{"formula": "NbSiC2", "sg": "P3m1", "case": "(0001) biaxial strain, ε∥ = +2%, ε⊥ = 0", "xc": "WC", "DOS within ~0.2 eV of EF [states/eV per atom]": 0.343}
{"formula": "Mn5FeSn2", "sg": "Amm2", "case": "pressurized to 15 GPa", "xc": "rVV10", "remark": "doubtful", "DOS within ~0.2 eV of EF [states/eV per atom]": 0.689, "spin polarization near EF [%]": 29.75}